| Crystal | Theory | Distance to the closest Se atom at the energetically most favorable site [Å] | Adatom height at the lowest-energy site, relative to the outermost atom of the clean surface [Å] | Bader charge at the most stable site [e] | Absolute value of the Hirshfeld-projected spin moment on the adatom, most stable site [μ_B] |
|---|---|---|---|---|---|
| a single Mn adatom on monolayer MoSe2 | r2SCAN+rVV10 | 2.62 | 1.76 | 0.67 | 5.25 |